Calculated properties

Crystal  Case  Theory  Remark  Adsorption energy of the intact molecule, negative when bound [eV]
a-SiO2 (4.1 OH/nm²)  Ge2H6 adsorbed, 1.45 nm² supercell  ωB97M-V//r²SCAN+rVV10  not checked against measurements; one patch of a glass that a learned potential made; the slab has a lower form  -0.58
clean Ru(0001) surface  bis(ethylcyclopentadienyl)ruthenium adsorbed on a full inhibitor layer of ethanethiol (bound by EtSH → C2H5S* + ½ H2; 6.3 per nm²), less one molecule per cell,, 1.57 nm² supercell  rev-vdW-DF2//r²SCAN+rVV10  not checked against measurements  -0.53
clean W(110) surface  HfCl4 adsorbed on a full inhibitor layer of methanethiol (bound by MeSH → CH3S* + ½ H2; 8.1 per nm²), less one molecule per cell,, 1.48 nm² supercell  r²SCAN+rVV10  not checked against measurements; the reference layer relaxed to a lower form  -0.44